orthorhombic ordered Mg₁.₅Zn₀.₅SO (space group Cmmm) / mBJ / mean electron mass 0.44 m_e
trigonal MoN₂V (space group P3̄m1) / LDA / density of states within about 0.2 eV of the Fermi level 0.477 states/eV per atom / mean Fermi velocity 4.921 10⁵ m/s
monoclinic ordered Cd₀.₆Hg₀.₂Zn₀.₂Te (space group Cm), Ga_Cd (site 3 of 3), 1 of 9 replaced / r2SCAN+D3(BJ)-ATM / theoretical widest gap near the Fermi level 0.740 eV / theoretical gap between filled and empty levels 0.000 eV
HfZrTiN3 (space group P3m1) / r2SCAN+SOC / density of states within about 0.4 eV of the Fermi level 0.339 states/eV per atom
Mo4Te3SSe4, sheet / LDA (remark: doubtful) / electron affinity 3.99 eV
alpha-cristobalite O₂Si / PBE0 / theoretical band gap 8.18 eV; vs experimental value: O2Si (phase not stated): band gap = 9.0 eV (300 K)
K2H6SnO6 (space group R-3) / r2SCAN+D3(BJ) (remark: doubtful: it includes the strain energy of another functional's geometry) / energy of formation -1.47 eV/atom
Ti (space group P6/mmm), (11-20) surface, 6.8 Å film / MEAM (force field) / surface energy 2.17 J/m2; vs experimental value: Ti (phase not stated): mean surface energy = 1.69 J/m² (at melting point)
trigonal O₄SnZr (space group P3̄m1), P_O (next to 3 Sn), 1 of 16 replaced / PBE+D3(BJ) / lattice constant a 3.269 Å / lattice constant c 9.649 Å / mean distance from the doped site to its 3 nearest neighbours 2.579 Å / change in volume per atom 7.081 %
monoclinic NbO₄Y (space group P2/c), (001) slab, film thickness 7.9 Å / RPBE / theoretical band gap 3.55 eV; vs experimental value: bulk NbO4Y (C2/c): optical gap = 4.3 eV (luminescence excitation spectrum)
trigonal ordered Cd₀.₅Zn₀.₅Te (space group P3m1), (112̄0) slab, film thickness 6.8 Å / PBE / surface energy 0.17 J/m2
4H-Ag (space group P63/mmc), (0001) surface, 7.0 Å film / PBEsol / mean distance to the nearest neighbour 2.846 Å / distance between the film's outermost nuclei 4.627 Å / shortest distance between two atoms 2.846 Å
CaCdNi5Zn5 (space group P3m1) / MACE-MPA-0 (machine-learned potential) / bulk modulus 88 GPa
RhO2 (space group P42/mnm), (001) surface, 7.8 Å film / PBE / surface energy 1.96 J/m2
Pb3ZrTi2O9 (space group Pm) / optB86b-vdW (remark: doubtful: it includes the strain energy of another functional's geometry) / energy of formation -2.59 eV/atom
orthorhombic CoNi₄PdSi₁₂ (space group Cmmm) / PET-OMat-S (machine-learned potential) / bulk modulus 150 GPa
orthorhombic Mo₄Ta (space group Fmmm), (010) slab, film thickness 8.9 Å / LDA / mean distance to the nearest neighbour 2.664 Å / distance between the film's outermost nuclei 6.848 Å / shortest distance between two atoms 2.643 Å
cubic PdSe₂ (space group Pa3̄), Rh_Pd, 1 of 8 replaced / PET-OMat-S (machine-learned potential) / substitution energy -0.41 eV
monoclinic MgTe₃Zn₂ (space group Cm), V_Mg[0] (site 1 of 2), 36-atom supercell, referenced to the pure elements / PBEsol / defect formation energy 3.20 eV
NbS₆W₂, Cl_S (next to 1 Nb and 2 W) in a sheet, 1 of 30 replaced / r2SCAN / substitution energy -0.35 eV
cubic ordered GaSb₀.₇₅As₀.₂₅ (space group P4̄3m) / PBE / bulk modulus 48 GPa
GeSi2N4 (space group Imma), In substituting for Ge, 1 in 4 / PBE (remark: doubtful) / net spin moment of the cell 0.105 μB / largest spin moment on one atom 0.016 μB
tetragonal CoNiPtRu (space group P4mm) / MACE-MPA-0 (machine-learned potential) / bulk modulus 221 GPa
trigonal Mo₂O₉Re (space group P3̄m1) / MACE-MPA-0 (machine-learned potential) / bulk modulus 193 GPa